Calculated properties

non-crystalline SiO2 with free OH at an areal density of 1.4 nm⁻², etch step (*O)3Si(OH) + HF(g) + NH3(g) → (*O)2SiF(OH) + *OH + NH3(g) (HF breaking the Si-O back bond, with NH3 as the proton's relay), scission of the 1.66 Å bond at the Si with starting Si-O bonds of 1.62, 1.63, 1.65 and 1.66 Å, in-plane cell area 1.45 nm²; r2SCAN+rVV10 (remark: one patch of a glass that a learned potential made; one site of one small amorphous model; the saddle covers only a later part of the step; the saddle may be that of another motion; the surface is metastable, as it has a lower form); zero-point correction to the activation barrier (from the start of the path): 0.01 eV; zero-point correction to the transition-state energy (relative to the separated reactants): 0.30 eV